compound; functional; remark; thermodynamic threshold (T = 0 K) [eV]
gas-phase ion-pair formation e⁻ + Al(NEtMe2) → Al⁻ + NEtMe2⁺ + e⁻; B2GP-PLYP-D3(BJ)//ωB97X-D3(BJ); not checked against measurements; 7.93